DFT results

1. near-interfacial H_i defect in an a-HfO$_2$/a-SiO$_2$ stack, within amorphous HfO$_2$, 4.0 Å off interface 1, attached to 1 O in charge state q = +2, to 3 Hf in charge state q = -1: r2SCAN meta-GGA (remark: one site in one model; its depth differs with its charge; the same calculation in HSE06 missed its lab check) (+1/-1) charge transition level above the a-HfO$_2$ VBM 3.10 eV
2. interstitial O near the interface of amorphous HfO2 on amorphous Al2O3, 4.4 Å into the amorphous HfO2 from interface 2, bonded to 1 Hf + 2 O at charge +2, bonded to 3 Hf at charge -2: HISS (remark: one site in one model; the glass itself may hold the carrier; the same calculation in HSE06 missed its lab check) (+2/+1) charge transition level above the a-HfO$_2$ VBM 0.32 eV